Q: What does PBEsol ΔSCF on r2SCAN+rVV10 geometries give for a surface Hf atom (bonded to 5 O, and to S of the adsorbate; 1.6 Å below the adsorbate-free surface's top heavy atom) beside adsorbed atomic S on surface-hydroxylated m-HfO2(-111) (2.3 OH_t and 2.3 OH_br per nm²) (surface coverage 0.76 nm⁻²) (remark: its lab check passed, but had no case like this; its calibration, in a metal, may not carry over; a bond of the surface opens; less sure for a transition metal in a compound)?
A: The BE(Hf 4f7/2) relative to E_vac of the surface prior to adsorption (single-line experimental calibration) is 20.95 eV.